Zr2RhAu [P4/mmm, no. 123] / r2SCAN / wavelength of the reflectance dip 420 nm / reflectance at the dip 35 %
LaYRhIr [F-43m, no. 216] / r2SCAN / number of electrons in occupied 5d states per La atom 2.3 / occupied La 5d band center relative to the Fermi level -2.68 eV / number of electrons in occupied 4f states per La atom 0.2 / occupied La 4f band center relative to the Fermi level -1.93 eV / number of electrons in occupied 4d states per Y atom 1.9 / occupied Y 4d band center relative to the Fermi level -2.43 eV
K3B6O10Br [R3m, no. 160] / r2SCAN / second-order elastic constant C11 133 GPa / second-order elastic constant C12 27.7 GPa / second-order elastic constant C13 41.1 GPa / second-order elastic constant C33 62.5 GPa / second-order elastic constant C44 43.1 GPa / second-order elastic constant C14 19.5 GPa
KBi(SO4)2 [R32, no. 155] / r2SCAN / average electron effective mass 7.00 mₑ